Calculated properties

When a (110)-oriented surface of europium silicide EuSi$_6$ (space group Cmcm) (terminated by 2 Si over Eu) is calculated with r2SCAN meta-GGA, the isotropic surface stress f (tensile positive) is -0.6 N/m.
We ran r2SCAN meta-GGA on C15 YbRh$_2$(100) surface (terminated by half a plane of Rh over Yb) and found that its isotropic surface stress f (tensile positive) is 2.0 N/m.
We ran r2SCAN meta-GGA on a (103)-oriented surface of lutetium cobalt germanide LuCo$_2$Ge$_2$ (space group I4/mmm) (terminated by Co over Ge) and found that its isotropic surface stress f (tensile positive) is 0.3 N/m.
When ScAsO$_4$(112) surface (space group Cmcm) (terminated by O over O) is calculated with r2SCAN meta-GGA, the isotropic surface stress f (tensile positive) is 1.5 N/m.